trigonal Ti$_{4}$TaS$_{6}$Se$_{4}$ (P3m1) was studied in BEEF-vdW, where its N(E) within ~0.4 eV of E$_{F}$ equals 0.374 states/eV per atom.

Within optB88-vdW, C8H6N2O2Te4 (P-1) is found to have a N(E) within ~0.4 eV of E$_{F}$ of 0.097 states/eV per atom.

Within PBEsol+DMFT, Zr2MnPt9 (P4/mmm) is found to have a maximum long-time d-shell magnetic moment in the paramagnetic phase of 4.217 Bohr magnetons and a maximum short-time (τ = 0) d-shell moment of 4.290 Bohr magnetons.

monoclinic VTiHfSe$_{6}$ (Cm) (-1.5% [010] uniaxial strain) was studied in BEEF-vdW, where its magnetic moment equals 0.14 μ_B/atom.

orthorhombic Co$_{2}$Ir$_{2}$Mo$_{3}$Ta (Fmm2) was studied in hybrid DFT (HSE06), where its ΔH$_{f}$ equals -0.02 eV/atom.

Within optB88-vdW, orthorhombic NiNbSi (Imma) is found to have a N(E) within ~0.2 eV of E$_{F}$ of 0.675 states/eV per atom.

rhombohedral Al$_{3}$Ga$_{4}$N$_{7}$ (R3m) was studied in PET-OMAD-S (machine-learned potential), where its modulus of rigidity (Hill average) equals 163.7 GPa, its Young's modulus E in the Hill approximation equals 401.6 GPa, its c$_{11}$ equals 513.3 GPa, its c$_{12}$ equals 125.8 GPa, its c$_{13}$ equals 90.29 GPa and its c$_{33}$ equals 566.1 GPa.

hexagonal Ag$_{3}$Ga (P6$_{3}$/mmc) was studied in DFT (r2SCAN), where its volumetric mass density equals 9.652 g/cm3, its ⟨d$_{NN}$⟩ equals 2.862 Å, its a-axis lattice constant equals 5.786 Å, its cell length c equals 4.668 Å and its avg. NN distance at the Ga site (12 neighbors) equals 2.878 Å.

Within MEAM (force field), tetragonal Ni$_{6}$FeMn (P4/mmm) (8 GPa) is found to have a volume per atom of 10.8 Å³/atom.

Within hybrid DFT (HSE06), monoclinic BeP$_{2}$ (P2$_{1}$/c) ((010) biaxial strain, ε = -0.5%) is found to have an a-axis lattice constant of 8.133 Å, a b-axis lattice constant of 6.871 Å, a cell length c of 7.014 Å, a volumetric mass density of 2.463 g/cm3, a ⟨d$_{NN}$⟩ of 2.136 Å and a shortest Be nearest-neighbour distance of 2.113 Å. When unstrained BeP2 (phase not stated) is measured, the density is 2.49 g/cm³.

monoclinic Ni$_{2}$BC (Pm) was studied in hybrid DFT (HSE06), where its N(E) within ~0.4 eV of E$_{F}$ equals 0.295 states/eV per atom.

tetragonal AgSc$_{5}$Se$_{8}$ (I$\bar{4}$) was studied in DFT-PBEsol, where its theoretical E$_{g}$^dir equals 0.651 eV.